Calculated properties

formula, case, theory, remark, result
the gas-phase ion-pair formation e⁻ + GeFBr → GeBr⁺ + F⁻ + e⁻, -, CCSD(T)//ωB97X-D3(BJ), not checked against measurements, thermochemical threshold energy at 0 K 9.34 eV
β-silicon nitride, "Hf-for-Si substitution adjacent to a Mg-for-Si substitution, charge -2, C1 but nearly Cs symmetry, local vibrational mode: the 3rd highest of 4, mostly of atoms other than the defect's Mg", r2SCAN meta-GGA, may lie within the host's longitudinal optical band, isotope shift of the harmonic wavenumber (¹⁵N in place of ¹⁴N at an N 1.93 Å from the defect's Mg) -24.1 cm-1
gas-phase abstraction Rh(acac)(cod) + OH → Rh(cyclo[CH2CH2CHCHCH2CHCHCH])(acac) + H2O, "acac: acetylacetonate, cod: 1,5-cyclooctadiene", PW6B95-D3(BJ)//ωB97X-D3(BJ), the same calculation in ωB97M-V missed its lab check on activation energies, "activation enthalpy at 298 K (from separated reactants, doublet path) -29.5 kJ/mol"
the gas-phase dissociative ionization e⁻ + HfCl4(AsH3) → HfCl4 + AsH3⁺ + 2 e⁻, -, r2SCAN-D4//ωB97X-D3(BJ), not checked against measurements, thermochemical threshold energy at 0 K 9.97 eV
neutral Nb atom interacting with a neutral Cs atom in vacuum, "energy: CM frame, scattering: classical, potential: repulsive part, state: lowest found", scalar-relativistic LDA, not checked against measurements, momentum-transfer cross section (at 100 eV) 5.71 Å²; momentum-transfer cross section (at 300 eV) 3.58 Å²; momentum-transfer cross section (at 1000 eV) 1.94 Å²; momentum-transfer cross section (at 3000 eV) 1.04 Å²
gas-phase reaction TiFCl3 → TiCl3 + F, -, PBE0-D3(BJ), -, Ti-F distance to the leaving ligand in the reactant 1.731 Å; total Wiberg-Mayer bond order to the leaving ligand 0.94; relaxed force constant of the bond that breaks 477 N/m; Bader charge on the leaving ligand in the reactant -0.60 e; electronic dissociation energy to unrelaxed fragments 551 kJ/mol
a free-standing (100) film of 6 cation layers cut from monoclinic (P21/c) Hf0.5Zr0.5O2, "Hf and Zr in alternate planes, with 1 × (O added as a peroxide) on each face per 27 Å² cell", r2SCAN+rVV10, not checked against measurements; the k-mesh can miss a band edge, ionisation energy (face with the higher vacuum level) 7.66 eV; ionisation energy (face with the lower vacuum level) 6.73 eV; electron affinity (face with the higher vacuum level) 4.54 eV; electron affinity (face with the lower vacuum level) 3.61 eV; computed band gap (counting any surface states) 3.12 eV
a-Ta2O5 (4.7 OH/nm²), "reaction O-H* + Hf(NMe2)4 → O-Hf(NMe2)3* + HNMe2 (Hf(NMe2)4 = tetrakis(dimethylamido)hafnium) at a full inhibitor layer of acetylacetone (enol) (bound by Hacac + OH* → C5H7O2* + H2O; 3.1 per nm²), less one molecule per cell,, in-plane cell area 1.27 nm²", r2SCAN+rVV10, one patch of a glass that a learned potential made; other bonds change too; the slab has a lower form, reacting H-N distance at the transition state 1.45 Å; reacting Hf-O distance at the transition state 2.24 Å; reacting O-H distance at the transition state 1.12 Å; reacting Hf-N distance at the transition state 2.22 Å